DFT results

According to r2SCAN+rVV10, the tetragonal polymorph of ZrO$_2$ (P42/nmc) with 6.25% of its cation sites taken by Y and 6.25% by V (0 GPa, Zr$_{28}$Y$_2$V$_2$O$_{64}$ quasirandom supercell, single configuration) has a Bader charge of Y (average) of 2.27 e, a Bader charge of Zr (average) of 2.70 e, a Bader charge of V (average) of 2.32 e and a Bader charge of O (average) of -1.32 e.

At the r2SCAN+rVV10 level, non-polar orthorhombic (Pbcn) HfO2 with Y on 6.25% of the cation sites and W on 3.12% of the cation sites (stress-free, one quasi-random Hf29Y2WO64 cell) shows a Bader charge of Y (average) of 2.26 e, a Bader charge of Hf (average) of 2.74 e, a Bader charge of W (average) of 3.17 e and a Bader charge of O (average) of -1.36 e.